Q: What does hybrid DFT (HSE06) give for NbPd2Pt (P4/mmm, tetragonal)?
A: The Θ_D (elastic) is 314.1 K.

Task: estimate the DFT (PBEsol) result for Pb3SiGe4 (Amm2, orthorhombic).
Answer: Θ_D (elastic) 187.1 K